| formula | symmetry | system | method | remark | result |
|---|---|---|---|---|---|
| Fe<sub>15</sub>Ge<sub>8</sub>O<sub>36</sub> | #2 | - | r2SCAN+U | - | maximum on-site magnetic moment 3.99 μB; saturation magnetic polarisation J<sub>s</sub> 0.00 T; min(E<sub>non</sub>-FM) − E<sub>FM</sub> -53 meV per magnetic atom |
| Sc4Se3S | P-3m1 | - | DFT (r2SCAN) | - | magnetization M 0.00 μ_B/atom |
| CaCd<sub>4</sub>O<sub>5</sub> | #187 | - | DFT (r2SCAN) | no self-trapped carrier was found | self-trapping energy of the hole polaron 0.00 eV |
| Ba<sub>12</sub>CaAu<sub>7</sub> | #148 | (4-1-32) surface | DFT (r2SCAN) | - | surface energy per unit area 0.36 J/m2 |
| PbCo<sub>7</sub>B<sub>16</sub>O<sub>32</sub> | #5 | - | r2SCAN+U | - | enthalpy of formation -2.23 eV/atom |
| Ti<sub>2</sub>Co<sub>3</sub>Sn | #164 | - | DFT (r2SCAN) | - | lowest E<sub>f</sub> (antisite pair) -0.01 eV |
| Ti5In2Al | I4/mcm | - | r2SCAN+rVV10 | - | maximum on-site magnetic moment 0.84 μB; saturation magnetic polarisation J<sub>s</sub> 0.00 T; absolute spin polarisation at the Fermi level 0.00 %; min(E<sub>non</sub>-FM) − E<sub>FM</sub> -11 meV per magnetic atom |
| Cd<sub>2</sub>SnSiAs<sub>4</sub> | #82 | - | G0W0 with spin-orbit coupling | - | calculated band-gap energy 0.83 eV |
| As<sub>4</sub>Te<sub>3</sub>S<sub>3</sub> | #26 | - | r2SCAN+rVV10 | - | calculated band-gap energy 0.00 eV |
| Cu<sub>2</sub>ZnSnTeSe<sub>3</sub> | #8 | (10-1) surface | DFT (r2SCAN) | - | surface energy per unit area 0.40 J/m2 |
| W<sub>2</sub>Al | #139 | (110) surface, slab: large | the study of adsorption in BEEF-vdW (on RPBE's structures) | - | BEEF-vdW ensemble spread of the H* binding energy 0.06 eV |
| Ti<sub>9</sub>SnO<sub>20</sub> | #12 | - | DFT (r2SCAN) | - | magnetization M 0.00 μ_B/atom |